{"formula": "wurtzite GaN", "case": "nearest-neighbor Be_Ga–Mn_Ga pair, charge +1, spin 1, about Cs symmetry, nucleus: Mn with 4 N at 1.72 to 1.84 Å, part of the defect and with the most spin", "xc": "DD-PBE0 on HSE06 geometries", "remark": "transition-metal guests' couplings missed their lab check; the orbital term is left out, and may be large", "⁵⁵Mn isotropic hyperfine coupling constant [MHz]": -83.2, "dipolar part T of the ⁵⁵Mn hyperfine interaction (A∥ = a_iso + 2T) [MHz]": -26.3}
{"formula": "rutile SnO2", "sg": "P42/mnm, No. 136", "case": "point defect Mn_Sn, charge +1, spin 2, about C2v symmetry, nucleus: Mn with 6 O at 1.85 to 2.05 Å, part of the defect and with the most spin", "xc": "r2SCAN on HSE06 geometries", "remark": "transition-metal guests' couplings missed their lab check; the orbital term is left out, and may be large", "⁵⁵Mn isotropic hyperfine coupling constant [MHz]": -88.7, "dipolar part T of the ⁵⁵Mn hyperfine interaction (A∥ = a_iso + 2T) [MHz]": 3.47}